Na3Fe4O8 (space group R-3m) by r2SCAN+U → mass per unit volume 4.15 g/cm^3, formation energy with respect to competing phases 31 meV atom⁻¹, electronic density of states at the Fermi level N(E_F) 0.12 per eV per atom
SbPO2F6 (space group P-1) by r2SCAN+D4 → mass per unit volume 3.55 g/cm^3, formation energy with respect to competing phases -26 meV atom⁻¹
Cr2O3F3 (space group R3) by r2SCAN+U → mass per unit volume 3.91 g/cm^3, formation energy with respect to competing phases 103 meV atom⁻¹
CaMnO3 (calcium manganese oxide) (space group Fddd) by r2SCAN+U → mass per unit volume 3.98 g/cm^3, formation energy with respect to competing phases 177 meV atom⁻¹